Within HSE06 hybrid DFT, a (100) slab of LaSc2Al2 (P4/mbm, no. 127) (17.0-Å-thick slab) (remark: doubtful: it includes the strain energy of another functional's geometry) is found to have an E_surf of 1.39 J/m^2.
A (110) slab of Li4UO5 (I4/m, no. 87) (9.5-Å-thick slab) was studied in r2SCAN+SOC, where its ionization potential (IP) equals 5.36 eV.
Within r2SCAN meta-GGA, a (010) slab of Co6Al5Ge (Cmmm, no. 65) (12.0-Å-thick slab) (remark: doubtful) is found to have a vacuum work function of 4.82 eV.
Within r2SCAN+rVV10, a substitutional P impurity at the Cu site (PCu) in cuprite Cu2O (1/32 substitution) (remark: doubtful: the moment doesn't fit the electron count, so bands are partly filled on this k-mesh) is found to have a total spin magnetic moment of the cell of 1.852 μB and a largest local magnetic moment (spin contribution) of 0.326 μB.
A (101) slab of Co4PdAl5 (P4/mmm, no. 123) (8.3-Å-thick slab) was studied in SevenNet-l3i5 (machine-learned potential), where its E_surf equals 2.08 J/m^2.
NiAl2O4 (I41/amd) was studied in AM05, where its near-Fermi-level density of states (DOS, window half-width ≈ 0.4 eV) equals 0.445 states/eV per atom, its DOS spin polarization near E_F equals -99.84 % and its largest local magnetic moment (spin contribution) equals 1.595 μB.
Within r2SCAN meta-GGA, Hf5ZrFe8In2 (C2/m) is found to have a heat of formation of 0.03 eV atom⁻¹.
Within r2SCAN meta-GGA, Nb2PtRh5 (Fmm2, no. 42) (closely spaced dopants) (remark: doubtful: the average over energy may be far from the value at the Fermi level itself, and can even change the other way) is found to have a near-Fermi-level density of states (DOS, window half-width ≈ 0.4 eV) of 0.570 states/eV per atom.